compound	symmetry	system	functional	remark	result
Al2Mn	P4/mmm, tetragonal	-	LDA	-	density of states within about 0.4 eV of the Fermi level 0.766 states/eV per atom; largest spin moment on one atom 0.000 μB
ordered MoReS3.5Se0.5	P3m1, trigonal	-	r2SCAN+D3(BJ)	-	density of states within about 0.4 eV of the Fermi level 0.492 states/eV per atom
In3B5N5As3	P3m1, trigonal	-	LDA	-	density of states within about 0.4 eV of the Fermi level 0.322 states/eV per atom
TiSc3C2	P63/mmc, hexagonal	at 6 GPa	vdW-DF2	-	density of states within about 0.4 eV of the Fermi level 1.193 states/eV per atom; largest spin moment on one atom 0.000 μB
Ta2As2SO	P-1, triclinic	-	BEEF-vdW	-	density of states within about 0.4 eV of the Fermi level 0.383 states/eV per atom
HfTiCr4	Pmma	-1.5% uniaxial strain along [100]	r²SCAN	-	density of states within about 0.4 eV of the Fermi level 0.626 states/eV per atom; energy relative to the unstrained cell 2.049 meV/atom; uniaxial stress, positive in tension -3.070 GPa
V4SiSe8	F-43m, cubic	-	optB86b-vdW	-	density of states within about 0.4 eV of the Fermi level 0.656 states/eV per atom; spin polarisation near the Fermi level 32.99 %; largest spin moment on one atom 1.629 μB
In2Ni5	Cccm, orthorhombic	+3% biaxial strain in the (001) plane	r²SCAN	-	density of states within about 0.4 eV of the Fermi level 1.016 states/eV per atom; energy relative to the unstrained cell 18.47 meV/atom; mean in-plane stress, positive in tension 7.015 GPa
ThSi2-type yttrium disilicide	I41/amd, tetragonal	-	MS-B86bl	-	density of states within about 0.4 eV of the Fermi level 0.412 states/eV per atom
Mo2Re2S3Te5	P3m1	-	rVV10	-	density of states within about 0.4 eV of the Fermi level 0.494 states/eV per atom; spin polarisation near the Fermi level 4.56 %; largest spin moment on one atom 0.235 μB
Ga4PdCo2Ir	C2/m, monoclinic	R-3m order	PBEsol	-	density of states within about 0.4 eV of the Fermi level 0.518 states/eV per atom; spin polarisation near the Fermi level -5.26 %; largest spin moment on one atom 0.681 μB
PdNbSi	Pnma, orthorhombic	+2% uniaxial strain along [100], other dimensions held	PBEsol	-	density of states within about 0.4 eV of the Fermi level 0.566 states/eV per atom; energy relative to the unstrained cell 5.499 meV/atom; uniaxial stress, positive in tension 5.803 GPa
RuPd3Ir2Si3	Imm2	-	TM	-	density of states within about 0.4 eV of the Fermi level 0.667 states/eV per atom
Zr2Pt3S3Se7	P3m1	-	LDA	-	density of states within about 0.4 eV of the Fermi level 0.179 states/eV per atom
Cu6Ca2P5	I4/mmm, tetragonal	-2.4% biaxial strain in the (001) plane, other dimensions held	r2SCAN+D3(BJ)	-	density of states within about 0.4 eV of the Fermi level 0.182 states/eV per atom
Ni2PSb2Cl	P21, monoclinic	-	PBEsol	-	density of states within about 0.4 eV of the Fermi level 0.385 states/eV per atom
Zn4Sc3Si4	Immm, orthorhombic	-3.6% uniaxial strain along [010]	PBEsol	-	density of states within about 0.4 eV of the Fermi level 0.426 states/eV per atom; energy relative to the unstrained cell 9.327 meV/atom; uniaxial stress, positive in tension -4.946 GPa
Nb2WTaSi4As4	I4mm, tetragonal	-	r²SCAN	-	density of states within about 0.4 eV of the Fermi level 0.258 states/eV per atom; shear modulus (Hill average) 115.2 GPa; Young's modulus (Hill average) 281.8 GPa; elastic constant C11 352.4 GPa; elastic constant C12 58.88 GPa; elastic constant C13 91.17 GPa
Pd15Nb2HfSi3	Cmmm, orthorhombic	-	BEEF-vdW	-	density of states within about 0.4 eV of the Fermi level 0.649 states/eV per atom
RuMoTa4C2N4	Cm, monoclinic	+1% biaxial strain in the (001) plane	PBEsol	-	density of states within about 0.4 eV of the Fermi level 0.441 states/eV per atom; energy relative to the unstrained cell 3.084 meV/atom; mean in-plane stress, positive in tension 4.463 GPa
Mn4P3	C2/m, monoclinic	on the lattice of Mn4As3	HSE06	-	density of states within about 0.4 eV of the Fermi level 0.405 states/eV per atom; spin polarisation near the Fermi level -11.95 %; largest spin moment on one atom 3.826 μB
AgCrTe4	P2/m, monoclinic	-	PBEsol	-	density of states within about 0.4 eV of the Fermi level 0.445 states/eV per atom; largest spin moment on one atom 2.766 μB
GaNiZr4	P4/mcc, tetragonal	-	r2SCAN+rVV10	-	density of states within about 0.4 eV of the Fermi level 1.154 states/eV per atom
Ir3Ba2O8	C2/m, monoclinic	-	PBEsol	doubtful: the average over energy may be far from the value at the Fermi level itself, and can even change the other way	density of states within about 0.4 eV of the Fermi level 0.469 states/eV per atom